tetragonal MgLuNO (No. 123) (+3% biaxial strain in the (110) plane, other dimensions held) was studied in r2SCAN50, where its calculated smallest direct gap equals 5.126 eV.
Within PET-OMAD-S (machine-learned potential), tetragonal Ti2Hf2O (No. 123) (+2% uniaxial strain along [110]) is found to have a lowest optical phonon at the zone centre (negative if imaginary) of 125.2 cm⁻¹.